Calculated properties

AlSc on amorphous Al2O3 by r2SCAN (remark: a learned potential made the glass) -> work function of the separated electrode 3.092 eV, work of separation W_sep without relaxation 2.845 J m-2
trigonal SrMg₂Sb₂(0001) deposited on tetragonal NiF₂(101) by r²SCAN+rVV10 -> work of separation 0.95 J m-2, shortest film–substrate distance 1.95 Å, interfacial dipole shift -1.08 eV
orthorhombic Y₄C₅(010) deposited on hexagonal WS₂(0001) by r²SCAN+rVV10 (remark: this method failed a lab check: work of separation) -> work of separation 0.82 J m-2
orthorhombic MoGe₂(001) contact on cubic Li₂Se(110) by r²SCAN+rVV10 with HSE06 band edges (remark: this method failed a lab check: a barrier's change between two metals on one substrate) -> Schottky barrier Φ_n 1.34 eV, Schottky barrier Φ_p 2.34 eV
BaHfₓSn₁₋ₓO₃ (x = 0.25)/LaₓBi₁₋ₓYO₃ (x = 0.5) heterostructure, (001) orientation, at the in-plane lattice constant of BaHf₀.₂₅Sn₀.₇₅O₃ by a dielectric-dependent hybrid + spin-orbit coupling (remark: this method failed a lab check: barrier for electrons) -> conduction band offset E_c(La₀.₅Bi₀.₅YO₃) − E_c(BaHf₀.₂₅Sn₀.₇₅O₃) 1.140 eV
F-43m CuI(110) on F-43m CdSe(110), fit 2 by r²SCAN+rVV10 with HSE06 band edges (remark: this method missed its lab check) -> valence band offset E_v(CuI) − E_v(CdSe) 0.65 eV, conduction band offset E_c(CuI) − E_c(CdSe) 1.81 eV
Si-for-Ga substitution at the Pt/β-Ga₂O₃ interface, Pt(110) on β-Ga₂O₃(100), 1.89·10¹⁴ at./cm² by r2SCAN (remark: a lone dopant may differ; an idealized interface; this method failed its lab check on Si and Ge) -> ΔE_seg (bulk β-Ga₂O₃ → interface) -0.95 eV, ΔSBH for electrons (doped − undoped) -0.57 eV
As in place of Si at the interface of Ag(111) on Si(111), 1.95×10¹⁴ per cm² by r2SCAN (remark: an idealized interface; this method failed its lab check) -> n-type Schottky barrier Φ_Bn 0.52 eV, p-type Schottky barrier height 0.26 eV
tetragonal BaNb₄O₆(001) deposited on tetragonal InGaAs₂(001) [zincblende (100)] by r²SCAN+rVV10 (remark: this method failed a lab check: work of separation) -> work of separation 1.12 J m-2
orthorhombic YScO₃(001)/rhombohedral CaCN₂(11-20) interface by r²SCAN+rVV10 with HSE06 band edges -> valence band offset E_v(YScO₃) − E_v(CaCN₂) -0.48 eV, conduction band offset E_c(YScO₃) − E_c(CaCN₂) 0.97 eV
hexagonal NiAs(10-10) deposited on cubic TbZn(110) by r²SCAN+rVV10 -> work of separation 3.17 J m-2, shortest film–substrate distance 2.56 Å, interfacial contact potential 1.37 eV
HfRu/Si(111) Schottky contact by r2SCAN -> interfacial energy 0.88 J m-2
Ti(0001) in contact with K-ended KMgF₃(001) by r²SCAN+rVV10 (remark: the interface didn't stay intact; this method failed a lab check: a work of adhesion's change between two substrates) -> work of separation 0.44 J m-2, work of adhesion (capped at twice the metal surface energy) 0.44 J m-2, Young's contact angle 145 deg
Pt(001) in contact with Y₂SiO₅(−111) by r²SCAN+rVV10 -> interlayer distance at the interface 1.79 Å
bilayer Na2Sn(OH)6 by r²SCAN+rVV10 -> work of separation 0.425 J m-2, interlayer sliding stiffness 99.2 GPa/nm, vertical gap between the layers' outermost atomic centres 0.736 Å
tetragonal Pt₂Si(100) deposited on monoclinic Nb₂O₅(001) by r²SCAN+rVV10 -> shortest film–substrate distance 1.70 Å, interfacial dipole shift 0.19 eV
Li(110) in contact with Al-ended Ti₂AlC(0001) by r²SCAN+rVV10 -> work of separation 1.68 J m-2, work of adhesion (capped at twice the metal surface energy) 1.10 J m-2, Young's contact angle 0 deg, interlayer distance at the interface 2.15 Å
VB/GaAs(001) Schottky contact by r2SCAN -> interfacial energy 2.26 J m-2
ZrGeTe₄ homobilayer by r²SCAN+rVV10 (remark: this method failed a lab check: work of separation) -> work of separation 0.356 J m-2
P6/mmm LaGa2(0001) on Pnma BiF3(100) by r²SCAN+rVV10 with HSE06 band edges (remark: this method failed a lab check: a barrier's change between two metals on one substrate) -> Schottky barrier Φ_p 4.50 eV
Rh(111) on YPO4(100) (zircon structure) by r²SCAN+rVV10 (remark: this method failed a lab check: a work of adhesion's change between two substrates) -> work of separation 0.96 J m-2, work of adhesion (capped at twice the metal surface energy) 0.96 J m-2, Young's contact angle 130 deg
hexagonal AlN(10-10) deposited on cubic CaO(100) by r²SCAN+rVV10 -> work of separation 1.27 J m-2, shortest film–substrate distance 1.91 Å, interfacial dipole shift 2.54 eV
cubic ZrRu(110) deposited on tetragonal Ga₂AsP(100) [zincblende (110)] by r²SCAN+rVV10 -> shortest film–substrate distance 2.43 Å, interfacial dipole shift -0.12 eV
amorphous Al₂O₃ with a largely disordered Al overlayer, with 7 interfacial O atoms per nm² by r²SCAN with HSE06 band edges (remark: a learned potential made the glass; doubtful) -> Schottky barrier Φ_p 5.108 eV